MoVSTe3 (P3m1) by LDA (VWN) → magnetic moment 0.07 μB per atom
Na2CuF4 (P21/c) by PBE+D3 → magnetic moment 0.14 μB per atom
KNa6VO6 (R-3m) by r²SCAN → magnetic moment 0.00 μB per atom
CaMnSSe (Cm), +1.6% uniaxial strain along [100], other dimensions held by PBEsol → magnetic moment 0.00 μB per atom
MgMnSeTe (Pmm2) by r²SCAN → magnetic moment 0.00 μB per atom
ordered Ta0.5Nb0.5Co2 (R-3m), +4.5% biaxial strain in the (0001) plane by r²SCAN → magnetic moment 1.06 μB per atom
VSSe, 2D form, on the lattice of MoSSe by revPBE → magnetic moment 0.30 μB per atom
KVOS (Pmm2), on the lattice of KVOSe by r²SCAN → magnetic moment 0.50 μB per atom
MoCl3, 2D form by PBEsol (remark: not the ground state) → magnetic moment 0.25 μB per atom
MnFe2Pd4Ni5 (Pmm2), +2% biaxial strain in the (001) plane by LDA → magnetic moment 1.16 μB per atom
MnPd (C2/m) by PBE (remark: not the ground state) → magnetic moment 2.16 μB per atom
MnHg2O3 (Pmmn) by PBE+U → magnetic moment 0.00 μB per atom